First-principles data

Mo(CH₃)F₄/Mo(110) by rev-vdW-DF2 (remark: some starts fell apart, so it may be short-lived) -> d_max(Mo-F) within the adsorbate 2.15 angstrom